Computed values

[optPBE-vdW] orthorhombic Ca6PtAg in Amm2, orthorhombic: E_form = -0.4 eV atom⁻¹
[HSE06] tetragonal In3GaSb4 in I-42m, tetragonal (remark: doubtful: it includes the strain energy of another functional's geometry): E_form = -0.2 eV atom⁻¹
[PBEsol] trigonal SrCu2S2 in P-3m1, trigonal: E_form = -1.0 eV atom⁻¹
[HSE06] tetragonal LiAlS2 in P-4m2, tetragonal: E_form = -1.4 eV atom⁻¹
[r2SCAN] rhombohedral Ba2SrRuSe6 in R-3, rhombohedral (remark: doubtful): E_form = -1.3 eV atom⁻¹
[HSE06] Y3PdCd2 in P4/mmm: E_form = -0.6 eV atom⁻¹
[r²SCAN+SOC] rhombohedral Cd5SSe2Te2 in R3m, rhombohedral (remark: doubtful: it includes the strain energy of another functional's geometry): E_form = -0.5 eV atom⁻¹
[LDA] Ba2Zn in I4/mmm: E_form = -0.1 eV atom⁻¹